Simulation summary

Task: estimate the ωB97X-D3(BJ) result for gaseous Fe(CO)3(py)⁺ (quartet, cation of: tricarbonyl(pyridine)iron) (remark: a ground state's spin is unsure).
Answer: charge on the Fe atom from Hirshfeld population analysis (HPA) 0.16 e, Hirshfeld fragment charge of each CO ligand 0.16 e, summed Hirshfeld atomic charges of the pyridine ligand 0.37 e, Hirshfeld spin population ρ<sub>spin</sub>(Fe) 2.77, Hirshfeld spin population on each CO ligand 0.05 and Hirshfeld spin population of the py ligand 0.08